First-principles data

Compound & Symmetry & Functional & Bulk modulus B$_{0}$ [GPa] \\
\hline
Mg2TaN3 & C2/m & optPBE-vdW & 188 \\
niobium chromium iron boride Nb$_{4}$CrFeB$_{4}$ & P4/m, no. 83 & LDA & 283 \\
SnCSi$_{8}$ & Cm, no. 8 & GFN1-xTB (tight binding) & 90 \\
calcium palladium germanide CaPd$_{4}$Ge$_{2}$ & P4$_{2}$/mnm, no. 136 & PBEsol & 137 \\